Computed values

Formula	Space group	System	Theory	Remark	Density of states within about 0.4 eV of the Fermi energy [states/eV per atom]
tetragonal MgAgZn<sub>2</sub>	I-4m2, no. 119	V<sub>Zn</sub><sup>×</sup> (site 1 of 2), 32-atom cell	HSE06	doubtful	0.221
tetragonal Ni<sub>3</sub>GeSe<sub>4</sub>	I-42m, no. 121	Se<sub>Ge</sub><sup>×</sup>, 32-atom cell	HSE12s	doubtful: the cells may be in different spin or electronic states, so their differences needn't come from the stated change	0.406